{"compound": "a rearranged form of bare C54-TiSi2(001), after adsorbing 0.6 N per nm²", "system": "1.57 nm² cell", "method": "r2SCAN+rVV10", "remark": "a rebuilt layer, which a real surface needn't reach; from a provisional projection", "mean ICOHP of the intact back bonds to Si, Ti before the modification (surface Ti bonded to 1 N of the added atoms) [eV]": -1.78, "mean ICOHP of the intact back bonds to Si, Ti after the modification (surface Ti bonded to 1 N of the added atoms) [eV]": -1.67}